First-principles data

| Formula | Case | Functional | Wiberg bond order between the central Ta and the leaving O | IAO charge on the central Ta atom [e] | Intrinsic atomic orbital (IAO) charge of the departing oxygen [e] | Forming-bond Ta–O Wiberg index |
|---|---|---|---|---|---|---|
| the first transition state in the aqueous cleavage of the Ta-O bond of TaO(OH)2-OTaO(OH)2 (a cluster model of Ta2O5) by H3PO4 | 4 further explicit waters, etchant at 1 mol/L, a path on which the metal first binds the new group; at this point: Ta-O forms | ωB97M-V/SMD//B3LYP-D4 | 0.91 | 2.06 | -0.79 | 0.06 |